{"formula": "unsupported 6-cation-layer (001) slab cleaved from ferroelectric o-HfO₂ (Pca21)", "case": "P along c, 1×2 supercell, 2 × (OH⁻ on the P+ face, H⁺ on the P− face), 1 Al_Hf and 1 F_O per 52 Å² cell, dopants in the central layers", "xc": "PBEsol on r2SCAN+rVV10 geometries", "remark": "not checked against measurements; includes a rearrangement of a face", "solution energy per aluminium atom from corundum and HF, releasing monoclinic HfO₂ and H₂O [eV per Al]": -0.403}
{"formula": "freestanding ZrO₂ membrane with (001) faces and 6 cation layers, derived from the monoclinic P21/c polymorph", "case": "2×1 cell, bare, 1 Al on Zr sites and 1 F on O sites per 54 Å² cell, dopants in the middle layers", "xc": "r2SCAN on r2SCAN+rVV10 geometries", "remark": "not checked against measurements", "solution energy per aluminium atom from corundum and HF, releasing monoclinic ZrO₂ and H₂O [eV per Al]": 0.185, "magnitude of the dopant-induced change in the vacuum potential step across the slab [eV]": 0.11}